DFT results

- 3C-SiC [F-43m], Mo on Si's site, 3C polytype, charge 0, spin 1, about Td symmetry, nucleus: Si with 4 C at 1.88 to 1.89 Å, 6.17 Å from the atom with the most spin, mean of 12 alike: DD-PBE0 on HSE06 geometries net spin on the atom (in its Voronoi cell) 0.001 electrons
- monoclinic HfO2 [P21/c], S on O's site next to interstitial Cu, charge 0, spin 1/2, on the O site with 3 Hf at a mean 2.08 Å, about C1 symmetry, nucleus: Hf with 7 O at 2.03 to 2.29 Å, 4.4 Å from the atom with the most spin: PBEsol on HSE06 geometries (remark: this charge is never the stable one) net spin on the atom (in its Voronoi cell) 0.024 electrons